Compound  Symmetry  Case  Functional  Remark  Result
reaction of adsorbed Cp with adsorbed atomic O to form adsorbed cyclo[CCHCHCHCH] and adsorbed OH on Ir(100)  -  -  harmonic transition-state theory on rev-vdW-DF2  this method missed its lab check on barriers  log10 of the forward rate constant in s⁻¹ (200 °C, per site at unit coverages) 1.6; log10 of the forward rate constant in s⁻¹ (300 °C, per site at unit coverages) 3.5; log10 of the forward rate constant in s⁻¹ (400 °C, per site at unit coverages) 4.8; log10 of the backward rate constant in s⁻¹ (300 °C, per site at unit coverages) 8.2
H interstitial near the Ge(110) interface with GeO2  -  7.7 Å into the Ge from interface 1, bonded to 2 Ge at charge +1, bonded to 1 Ge at charge -1  HSE06 hybrid DFT  one site in one model; its depth differs with its charge  net spin moment (charge state -1) 0.00 μB; length of the H atom's shortest bond, to Ge (charge state -1) 1.656 Å; intrinsic atomic orbital (IAO) charge of the H atom (charge state -1) -0.18 e
clean Ru(0001) surface  -  band of the C-H stretch of CH bonded to two C and Ru (4 modes per cell) at the reacting site before the step C5H5* + H* → CpH (earlier: CpH dissociates at a bond to H), 1.0 nm² cell  rev-vdW-DF2  -  mean length of the stretching bonds 1.092 Å
zinc blende SiGe  -  complex formed by Sn at the Ge position and a Si monovacancy (Sn_Ge–V_Si), an ordered alloy, charge 0, spin 1, about C3v symmetry, nucleus: Ge with 4 Si at 2.39 to 2.41 Å, 4.01 Å from the atom with the most spin, mean of 6 alike  r2SCAN on HSE06 geometries  the ground state is unsure; probably depends on the cell's size  net spin on the atom (in its Voronoi cell) 0.028 electrons
amorphous-phase InGaZnO4  -  In atom (bonded to 6 O; 3.78 Å from the defect) at an O vacancy holding one H (charge -1; as H on metal; the missing O was bonded to 2 Ga and 1 Zn; nearest metals Ga at 1.5 Å, Ga at 1.5 Å, Zn at 2.0 Å, Zn at 3.8 Å and In at 3.8 Å)  LAK on r2SCAN geometries  such values missed their lab check, which had only other elements; a learned potential made the glass; metals trap two of the electrons, and in HSE06 such forms are almost never as stable as charge +1; the sign means little, as η is near 1  quadrupole coupling C_Q of ¹¹⁵In -231 MHz
Si  -  complex formed by a substitutional Bi atom and a lattice vacancy (Bi_Si–V_Si), in its lowest form at each charge  r2SCAN meta-GGA  the spin is unsure  lowest principal value of the elastic dipole (positive if it expands the crystal) (charge -1, Fermi level at the valence band top) -0.9 eV; middle principal value of the elastic dipole (positive if it expands the crystal) (charge -1, Fermi level at the valence band top) -0.6 eV; highest principal value of the elastic dipole (positive if it expands the crystal) (charge -1, Fermi level at the valence band top) -0.6 eV
an α-In2Se3-type monolayer of Al2Se2Te (Se-Al-Te-Al-Se from the bottom)  -  uniform polarization reversal at fixed lattice, starting with the fourfold metal below and sixfold above, s is the path length over all atoms  r2SCAN+rVV10  not checked against measurements  height of the middle anion above the metals' mean at s = 0.3 Å 0.37 Å; height of the middle anion above the metals' mean at s = 0.61 Å 0.35 Å; height of the middle anion above the metals' mean at s = 0.93 Å 0.31 Å; height of the middle anion above the metals' mean at s = 1.25 Å 0.26 Å; height of the middle anion above the metals' mean at s = 1.51 Å 0.21 Å; height of the middle anion above the metals' mean at s = 1.91 Å 0.12 Å
4H-SiC  P63mc  vanadium (V, which isn't a vacancy) on Si's site next to interstitial H, 4H polytype, charge -1, nearly C3v symmetry, local vibrational mode: the highest of 3, mainly a stretch of V-H  r2SCAN meta-GGA  -  isotope shift of the harmonic wavenumber (D in place of the defect's H) -504.6 cm-1; harmonic H/D wavenumber ratio (D in place of the defect's H) 1.396
AlN  -  complex formed by B at the Al position and C at the N position (B_Al–C_N), charge 0, spin 1/2, about C1 symmetry, nucleus: N with 1 B at 1.66 Å and 3 Al at 1.91 to 1.92 Å, 2.66 Å from the atom with the most spin  HSE06 hybrid DFT  -  net p spin on the atom (in its PAW sphere) 0.026 electrons
non-crystalline In–Ga–Zn oxide with [In]:[Ga]:[Zn] = 2:1:1  -  O atom (bonded to 1 In, 1 Ga and 1 Zn; 3.88 Å from the defect) at an O vacancy (charge +2; the missing O was bonded to 1 In, 2 Ga and 1 Zn; nearest metals In at 1.9 Å, Ga at 2.2 Å, Zn at 2.2 Å, Ga at 2.3 Å and Zn at 2.9 Å)  r2SCAN meta-GGA  not checked against measurements; a learned potential made the glass; without the cell's charged background, about 0.2 eV higher per unit of positive charge; with the core hole its sign may differ  initial-state O 1s binding-energy shift (relative to its element's mean in the defect-free film) 0.17 eV; initial-state O 1s binding-energy shift (relative to the same atom without the defect) 0.23 eV
2H-CdSe (P6₃mc) with Br substituting for 1.39% of the Se, 2.4×10²⁰ cm⁻³  -  periodic array of neutral dopants, at the undoped r2SCAN+rVV10 lattice, no spin-orbit coupling  TASK on r2SCAN geometries  not checked against measurements  Fermi level above the conduction band edge 0.678 eV
MgZnO2  Pmc21  F on O's site, an ordered alloy, on the 2a site with 2 Mg + 2 Zn neighbours at a mean 1.98 Å, in the growth that favours it most, with chemical potentials relative to the elements of -4.43 eV for F and -3.28 eV for O  r2SCAN with HSE06 band edges + a hydrogenic model with r2SCAN's band mass  the host itself is unstable; the chemical potentials are unsure; not checked against measurements  formation energy with Fermi level at valence band top (charge 0) 1.57 eV